Calculated properties

Task: estimate the r²SCAN result for LiCdSb in F-43m.
Answer: incompressibility 42 GPa

Task: estimate the r2SCAN+rVV10 result for InAsS4 in I-4.
Answer: incompressibility 23 GPa

Task: estimate the r²SCAN result for Sr$_{2}$CuNb$_{5}$O$_{10}$ in Pma2.
Answer: incompressibility 166 GPa

Task: estimate the r²SCAN result for Mn$_{16}$Ge$_{3}$SbTe$_{8}$ in C2/m.
Answer: incompressibility 19 GPa

Task: estimate the r²SCAN result for Hf$_{2}$Ti$_{3}$GeO$_{12}$ in Pc.
Answer: incompressibility 193 GPa

Task: estimate the r²SCAN result for Y2Ge2O7 in C2/m.
Answer: incompressibility 132 GPa

Q: What does r2SCAN+rVV10 give for Cs$_{6}$Rb$_{2}$AuTl$_{6}$In$_{5}$ in R-3c?
A: The incompressibility is 13 GPa.

Task: estimate the r²SCAN result for CaLa$_{2}$Th(BO$_{3}$)$_{4}$ in P-1.
Answer: incompressibility 105 GPa